Computed values

| Compound | Space group | Case | Functional | Remark | Result |
|---|---|---|---|---|---|
| SrRuS3 | Pnma | - | PBEsol+DMFT | - | maximum long-time d-shell magnetic moment in the paramagnetic phase 0.486 μ_B; largest instantaneous d-electron local moment 1.574 μ_B; ratio of the quasiparticle effective mass to the band mass 1.296 |
| MnAg3 | I4/mmm | - | PBEsol+DMFT | not the ground state | maximum long-time d-shell magnetic moment in the paramagnetic phase 3.853 μ_B; largest instantaneous d-electron local moment 3.917 μ_B |
| Mn2Ir2Co2GaSi | P-4m2 | - | PBEsol+DMFT | - | maximum long-time d-shell magnetic moment in the paramagnetic phase 3.584 μ_B; largest instantaneous d-electron local moment 3.739 μ_B |
| TiPtIn | P63/mmc | - | PBEsol+DMFT | - | maximum long-time d-shell magnetic moment in the paramagnetic phase 0.276 μ_B; largest instantaneous d-electron local moment 1.648 μ_B; ratio of the quasiparticle effective mass to the band mass 1.245 |
| WV3O8 | Immm | - | PBEsol+DMFT | - | maximum long-time d-shell magnetic moment in the paramagnetic phase 1.909 μ_B; largest instantaneous d-electron local moment 2.211 μ_B |
| Mo2CrTaN4 | P-3m1 | on the lattice of Mo2CrRuN4 | PBEsol+DMFT | - | maximum long-time d-shell magnetic moment in the paramagnetic phase 1.150 μ_B; largest instantaneous d-electron local moment 2.158 μ_B; ratio of the quasiparticle effective mass to the band mass 1.829 |
| Lu3Ru2Al | P4/mmm | -3.6% biaxial strain parallel to (001) | PBEsol+DMFT | - | maximum long-time d-shell magnetic moment in the paramagnetic phase 0.076 μ_B; largest instantaneous d-electron local moment 1.437 μ_B; ratio of the quasiparticle effective mass to the band mass 1.056 |
| NbCr3C4 | Pm-3m | - | PBEsol+DMFT | - | maximum long-time d-shell magnetic moment in the paramagnetic phase 0.836 μ_B; largest instantaneous d-electron local moment 2.067 μ_B; ratio of the quasiparticle effective mass to the band mass 1.900 |
| Co6CdCu2Si3 | Cmmm | - | PBEsol+DMFT | - | maximum long-time d-shell magnetic moment in the paramagnetic phase 0.211 μ_B; largest instantaneous d-electron local moment 1.348 μ_B; ratio of the quasiparticle effective mass to the band mass 1.478 |
| Ba2RuNbO6 | I4/mmm | - | PBEsol+DMFT | - | maximum long-time d-shell magnetic moment in the paramagnetic phase 0.840 μ_B; largest instantaneous d-electron local moment 1.404 μ_B |
| FeIr2Zn | P4/mmm | +1% biaxial strain parallel to (001) | PBEsol+DMFT | - | maximum long-time d-shell magnetic moment in the paramagnetic phase 1.496 μ_B; largest instantaneous d-electron local moment 2.232 μ_B; ratio of the quasiparticle effective mass to the band mass 2.764 |
| Ti3Ge | Pm-3n | - | PBEsol+DMFT | - | maximum long-time d-shell magnetic moment in the paramagnetic phase 0.261 μ_B; largest instantaneous d-electron local moment 1.668 μ_B; ratio of the quasiparticle effective mass to the band mass 1.274 |
| Co2AuCuSn4 | P-3m1 | - | PBEsol+DMFT | - | maximum long-time d-shell magnetic moment in the paramagnetic phase 0.185 μ_B; largest instantaneous d-electron local moment 1.364 μ_B; ratio of the quasiparticle effective mass to the band mass 1.275 |
| Nb3Te2 | I4/mmm | -1.5% uniaxial strain parallel to [110] | PBEsol+DMFT | - | maximum long-time d-shell magnetic moment in the paramagnetic phase 0.074 μ_B; largest instantaneous d-electron local moment 1.744 μ_B; ratio of the quasiparticle effective mass to the band mass 1.096 |
| VCo | Pm-3m | - | PBEsol+DMFT | - | maximum long-time d-shell magnetic moment in the paramagnetic phase 0.746 μ_B; largest instantaneous d-electron local moment 1.961 μ_B; ratio of the quasiparticle effective mass to the band mass 2.068 |
| CrFe2Co | I-4m2 | - | PBEsol+DMFT | - | maximum long-time d-shell magnetic moment in the paramagnetic phase 0.681 μ_B; largest instantaneous d-electron local moment 2.018 μ_B; ratio of the quasiparticle effective mass to the band mass 1.727 |
| Tl2NbBr4I2 | I4/mmm | - | PBEsol+DMFT | - | maximum long-time d-shell magnetic moment in the paramagnetic phase 0.931 μ_B; largest instantaneous d-electron local moment 1.706 μ_B |
| MnNi5Fe2 | I4/mmm | -3% biaxial strain in (001), no Poisson relaxation | PBEsol+DMFT | - | maximum long-time d-shell magnetic moment in the paramagnetic phase 3.144 μ_B; largest instantaneous d-electron local moment 3.392 μ_B |
| BaLaFeTaO6 | I-4 | -1.6% uniaxial strain along [100] | PBEsol+DMFT | - | maximum long-time d-shell magnetic moment in the paramagnetic phase 3.808 μ_B; largest instantaneous d-electron local moment 3.838 μ_B |
| CrIn12 | Im-3 | - | PBEsol+DMFT | not the ground state | maximum long-time d-shell magnetic moment in the paramagnetic phase 4.106 μ_B; largest instantaneous d-electron local moment 4.232 μ_B |
| Mg3MoN4 | Pmn21 | +1.5% biaxial strain in (010), no Poisson relaxation | PBEsol+DMFT | - | maximum long-time d-shell magnetic moment in the paramagnetic phase 0.013 μ_B; largest instantaneous d-electron local moment 1.653 μ_B |
| Co4NiCu3 | R-3m | at 7.5 GPa | PBEsol+DMFT | - | maximum long-time d-shell magnetic moment in the paramagnetic phase 0.852 μ_B; largest instantaneous d-electron local moment 1.598 μ_B; ratio of the quasiparticle effective mass to the band mass 2.279 |
| Ba6Ni5O15 | R32 | - | PBEsol+DMFT | - | maximum long-time d-shell magnetic moment in the paramagnetic phase 1.925 μ_B; largest instantaneous d-electron local moment 1.951 μ_B |
| Sc3PdNi2 | P4/mmm | - | PBEsol+DMFT | - | maximum long-time d-shell magnetic moment in the paramagnetic phase 0.058 μ_B; largest instantaneous d-electron local moment 1.005 μ_B; ratio of the quasiparticle effective mass to the band mass 1.115 |